zinc blende GeSi, S_{Ge}, ordered structure, neutral charge state by r²SCAN (remark: rough, as its electronic state depends on the k-points; rough, as a distortion around the defect is nearly unstable; sensitive to a small gap between the defect's levels) => spring constant for stretching between sulfur and the closest silicon atom 2.3 eV/Å², S–Si stretching force constant for the 2nd to 4th nearest Si atoms -0.1 eV/Å²